Compound & Case & Functional & Remark & Bader charge on the reacting Ru atom in the transition state [e] & Bader charge on the reacting C atom in the transition state [e] \\
\hline
bare Pt(111) slab & reaction Ru(tmm)(CO)3 → Ru(tmm)(CO)2* + CO* (Ru(tmm)(CO)3 = tricarbonyl(trimethylenemethane)ruthenium) at a full inhibitor layer of (dimethylamino)trimethylsilane (bound by SiMe3(NMe2) → SiC5H14N* + ½ H2; 1.8 per nm²), 1.67 nm² supercell & r²SCAN+rVV10 & the inhibitors move aside, over an unknown barrier & 0.67 & 0.99 \\